{"formula": "La2SbO2", "sg": "I4/mmm, tetragonal", "xc": "r2SCAN+SOC", "density of states within about 0.2 eV of the Fermi energy [states/eV per atom]": 0.174}
{"formula": "Cr2Rh3Zn", "sg": "P4/mmm, tetragonal", "case": "(1 0 1) slab, 11.3 Å thick", "xc": "PBEsol", "remark": "doubtful", "density of states within about 0.2 eV of the Fermi energy [states/eV per atom]": 1.075, "spin polarization around the Fermi energy [%]": 41.76, "largest on-site spin moment [Bohr magnetons]": 2.136}
{"formula": "Zr8Sn", "case": "(110) film, about 14 Å thick ({100} on the underlying cubic axes)", "xc": "HSEsol", "density of states within about 0.2 eV of the Fermi energy [states/eV per atom]": 1.247}
{"formula": "Mg6Ir2Ag", "sg": "P-3m1, trigonal", "case": "(0001) slab, 8.5 Å thick", "xc": "HSE06", "density of states within about 0.2 eV of the Fermi energy [states/eV per atom]": 0.246}
{"formula": "TaW2Mo", "sg": "Fm-3m, cubic", "case": "(1 1 0) slab, 4.5 Å thick", "xc": "HSE03+SOC", "density of states within about 0.2 eV of the Fermi energy [states/eV per atom]": 0.674}
{"formula": "AgCu5", "sg": "Amm2, orthorhombic", "case": "(0 1 0) slab, 5.3 Å thick", "xc": "HSE06", "remark": "doubtful", "density of states within about 0.2 eV of the Fermi energy [states/eV per atom]": 0.328}
{"formula": "RbDyO2", "sg": "R-3m, rhombohedral", "case": "(11-20) slab, 6.9 Å thick", "xc": "PBEsol", "density of states within about 0.2 eV of the Fermi energy [states/eV per atom]": 1.248, "spin polarization around the Fermi energy [%]": -99.99, "largest on-site spin moment [Bohr magnetons]": 4.835}
{"formula": "Sc6Sn2O", "case": "(0001) film, about 10 Å thick (on the ordered crystal's own axes), with Ga for the outermost Sc", "xc": "HSE06", "density of states within about 0.2 eV of the Fermi energy [states/eV per atom]": 0.479}
{"formula": "YSc4", "sg": "I4/m, tetragonal", "case": "(1 1 0) slab, 20.7 Å thick", "xc": "PBEsol", "density of states within about 0.2 eV of the Fermi energy [states/eV per atom]": 1.825}
{"formula": "Fe2Co", "case": "(001) film, about 12 Å thick ({110} on the underlying cubic axes), with Ru for the outermost Fe", "xc": "PBEsol", "density of states within about 0.2 eV of the Fermi energy [states/eV per atom]": 1.441, "spin polarization around the Fermi energy [%]": -27.21, "largest on-site spin moment [Bohr magnetons]": 2.403}
{"formula": "CoAuSn4", "case": "(10-10) thin film, parent-cubic {211} orientation, thickness of about 8 Å, with replacement of the outermost tin by indium", "xc": "r2SCAN", "remark": "doubtful: a label or description may not fit the structure that was computed", "density of states within about 0.2 eV of the Fermi energy [states/eV per atom]": 0.573}
{"formula": "NiCu2Zn3", "sg": "P4/mmm, tetragonal", "xc": "OFR2", "density of states within about 0.2 eV of the Fermi energy [states/eV per atom]": 0.358}